Calculated properties

According to r2SCAN, NaLuS2 (R-3m, #166) (+1.5% equibiaxial strain in (0001)) has an ε(0) of 12.7.
According to r2SCAN, SrO3 (Aea2) (+1.5% shear strain between [100] and [010]) has an ε(0) of 9.0.
At the PBEsol level, Mg4Zn2S4TeSe (Cm) shows an ε(0) of 8.1.
At the r2SCAN level, SbNO (Cc, #9) (+1% biaxial strain parallel to (001), zero out-of-plane strain) shows an ε(0) of 7.2.
At the PBEsol level, GaAlBP3 (P3m1, #156) (remark: doubtful) shows an ε(0) of 11.3.
Experimentally, unstrained Li2O (Fm-3m) has a static permittivity of 6 (at 7-15 GHz, before irradiation, microwave cavity perturbation). At the r2SCAN+D3(BJ)-ATM level, anticotunnite Li2O (+2.4% equibiaxial strain in (001)) shows an ε(0) of 16.2.
At the r2SCAN level, Mg5S3SeTe (Imm2, #44) (at p = 2 GPa) shows an ε(0) of 6.5.
At the r2SCAN level, ordered Mg0.5Zn0.5Te (Pmn21, #31) shows an ε(0) of 8.8.
According to PBEsol, Sr3STe2 (P-3m1, #164) has an ε(0) of 12.0.
According to r2SCAN+D3(BJ), N2H8AtCl (F-43m) (at 1.5 GPa) has an ε(0) of 7.9.
At the r2SCAN level, RbK2LaCl6 (R3, #146) (+3% [0001] uniaxial strain) shows an ε(0) of 5.1.
In the lab, ZnTe (zincblende, F-43m) shows a static permittivity of 10.38. According to r2SCAN, wurtzite ZnTe has an ε(0) of 10.2.
At the PBEsol level, SrSnSe2 (R-3m, #166) (remark: doubtful) shows an ε(0) of 33.2.
At the r2SCAN level, ZnCdSSe (Cm, #8) (at p = 0.5 GPa) shows an ε(0) of 9.2.
At the r2SCAN level, Li2LaAlO4 (I-42m) (+0.8% biaxial strain in the (110) plane) shows an ε(0) of 13.8.
According to r2SCAN, Ga3AlP2As2 (Pmm2, #25) (at p = 1 GPa) has an ε(0) of 11.5.
According to PBEsol, BiGaSO6 (P312) (remark: doubtful: two programs disagree under PBEsol) has an ε(0) of 34.7.
At the PBEsol level, CdInGaSe2Te2 (C2) (remark: doubtful) shows an ε(0) of 12.3.
According to PBEsol, Cd2Zn4SeS5 (P1, #1) has an ε(0) of 9.6.
According to r2SCAN, Sr2Ca4P3At3 (C2/m, #12) has an ε(0) of 11.9.
According to PBEsol, Ga2SiSe (I-42d, #122) (-0.5% equibiaxial strain in (100)) (remark: doubtful) has an ε(0) of 16.3.
At the PBEsol level, ZnScGaSe3Te (P1, #1) shows an ε(0) of 11.5.
At the r2SCAN level, RbBe2F5 (C2, #5) (shear strain of +2.25% between the [001] and [010] directions) shows an ε(0) of 4.5.
According to r2SCAN, CdHOBr (P63mc, #186) (+1.5% equibiaxial strain in (0001)) has an ε(0) of 9.1.